First-principles data

Mn13Ge2 (space group P-1) / r2SCAN / shear modulus: 43.1 GPa / Young's modulus: 110 GPa / Poisson ratio: 0.27 / density: 6.43 g/cm³ / hydrostatic bulk modulus: 80.0 GPa / universal anisotropy index: 3.0
Ru4Sr7O19 (space group C2/m) / r2SCAN / shear modulus: 52.5 GPa / Young's modulus: 136 GPa / Poisson ratio: 0.29 / density: 5.70 g/cm³ / hydrostatic bulk modulus: 108 GPa / universal anisotropy index: 0.25
Mg2NiIr3Ge4 (space group P-4m2) / r2SCAN / shear modulus: 35.5 GPa / Young's modulus: 98.6 GPa / Poisson ratio: 0.39 / density: 9.88 g/cm³ / hydrostatic bulk modulus: 143 GPa / universal anisotropy index: 0.72
Ir4InB4 (space group P42/n) / r2SCAN / shear modulus: 64.3 GPa / Young's modulus: 177 GPa / Poisson ratio: 0.37 / density: 13.2 g/cm³ / hydrostatic bulk modulus: 228 GPa / universal anisotropy index: 0.86
Pt6Sc5Ca (space group Cmmm) / r2SCAN / shear modulus: 39.4 GPa / Young's modulus: 107 GPa / Poisson ratio: 0.36 / density: 10.9 g/cm³ / hydrostatic bulk modulus: 131 GPa / universal anisotropy index: 0.25
Ga7Ni16Zr6 (space group Fm-3m) / r2SCAN / shear modulus: 79.0 GPa / Young's modulus: 206 GPa / Poisson ratio: 0.30 / density: 8.40 g/cm³ / hydrostatic bulk modulus: 176 GPa / universal anisotropy index: 0.01
C10H10F2O4S2 (space group P-1) / r2SCAN+rVV10 / shear modulus: 7.2 GPa / Young's modulus: 18.4 GPa / Poisson ratio: 0.27 / density: 1.79 g/cm³ / hydrostatic bulk modulus: 13.2 GPa / universal anisotropy index: 1.0
full-Heusler MnPd2Ge / r2SCAN / shear modulus: 23.1 GPa / Young's modulus: 65.9 GPa / Poisson ratio: 0.43 / density: 9.55 g/cm³ / hydrostatic bulk modulus: 148 GPa / universal anisotropy index: 9.8
Ga2Mn3VC2 (space group P3m1) / r2SCAN / shear modulus: 105 GPa / Young's modulus: 260 GPa / Poisson ratio: 0.23 / density: 6.83 g/cm³ / hydrostatic bulk modulus: 162 GPa / universal anisotropy index: 0.01
Ga4Mg (space group Imma) / r2SCAN / shear modulus: 12.3 GPa / Young's modulus: 34.4 GPa / Poisson ratio: 0.40 / density: 5.59 g/cm³ / hydrostatic bulk modulus: 57.0 GPa / universal anisotropy index: 1.8
Nb4Ta5Ti (space group P4/mmm) / r2SCAN / shear modulus: 48.0 GPa / Young's modulus: 132 GPa / Poisson ratio: 0.38 / density: 12.2 g/cm³ / hydrostatic bulk modulus: 177 GPa / universal anisotropy index: 0.06
Al4CoSc (space group Pmma) / r2SCAN / shear modulus: 76.8 GPa / Young's modulus: 187 GPa / Poisson ratio: 0.22 / density: 3.70 g/cm³ / hydrostatic bulk modulus: 110 GPa / universal anisotropy index: 0.24
Pd4La2AsP3 (space group P-4m2) / r2SCAN / shear modulus: 47.2 GPa / Young's modulus: 126 GPa / Poisson ratio: 0.34 / density: 7.85 g/cm³ / hydrostatic bulk modulus: 128 GPa / universal anisotropy index: 0.21
RhSr2Ge (space group R3m) / r2SCAN+rVV10 / shear modulus: 9.6 GPa / Young's modulus: 26.0 GPa / Poisson ratio: 0.36 / density: 4.49 g/cm³ / hydrostatic bulk modulus: 27.3 GPa / universal anisotropy index: 4.4
Pd2Mg3Sr2 (space group C2/m) / r2SCAN / shear modulus: 20.0 GPa / Young's modulus: 51.7 GPa / Poisson ratio: 0.29 / density: 4.34 g/cm³ / hydrostatic bulk modulus: 40.9 GPa / universal anisotropy index: 0.49
CaTa2O11P2 (space group C2/c) / r2SCAN / shear modulus: 56.9 GPa / Young's modulus: 143 GPa / Poisson ratio: 0.26 / density: 5.05 g/cm³ / hydrostatic bulk modulus: 93.3 GPa / universal anisotropy index: 0.64
Al2ZnMgY4 (space group R-3m) / r2SCAN / shear modulus: 42.0 GPa / Young's modulus: 103 GPa / Poisson ratio: 0.22 / density: 4.31 g/cm³ / hydrostatic bulk modulus: 61.7 GPa / universal anisotropy index: 1.3
V5W2Cr2 (space group P-1) / r2SCAN / shear modulus: 74.0 GPa / Young's modulus: 194 GPa / Poisson ratio: 0.31 / density: 9.79 g/cm³ / hydrostatic bulk modulus: 168 GPa / universal anisotropy index: 0.59
Ba3Ti2VO9 (space group C2/m) / r2SCAN+U / shear modulus: 111 GPa / Young's modulus: 269 GPa / Poisson ratio: 0.21 / density: 6.12 g/cm³ / hydrostatic bulk modulus: 155 GPa / universal anisotropy index: 0.13
Sn2P (space group Cmcm) / r2SCAN / shear modulus: 32.5 GPa / Young's modulus: 82.1 GPa / Poisson ratio: 0.26 / density: 6.13 g/cm³ / hydrostatic bulk modulus: 57.1 GPa / universal anisotropy index: 1.2
LaTiSiO5 (space group C2/c) / r2SCAN+U / shear modulus: 49.8 GPa / Young's modulus: 134 GPa / Poisson ratio: 0.34 / density: 4.91 g/cm³ / hydrostatic bulk modulus: 138 GPa / universal anisotropy index: 4.2
Ba2Sb2As (space group Immm) / r2SCAN+rVV10 / shear modulus: 22.0 GPa / Young's modulus: 56.2 GPa / Poisson ratio: 0.28 / density: 5.86 g/cm³ / hydrostatic bulk modulus: 41.4 GPa / universal anisotropy index: 0.73
InMnBr3 (space group Pnma) / r2SCAN+U+rVV10 / shear modulus: 11.6 GPa / Young's modulus: 29.7 GPa / Poisson ratio: 0.28 / density: 4.81 g/cm³ / hydrostatic bulk modulus: 22.0 GPa / universal anisotropy index: 0.62
AuYCaTe2Se (space group Cmcm) / r2SCAN+rVV10 / shear modulus: 21.5 GPa / Young's modulus: 56.7 GPa / Poisson ratio: 0.32 / density: 6.80 g/cm³ / hydrostatic bulk modulus: 51.8 GPa / universal anisotropy index: 0.29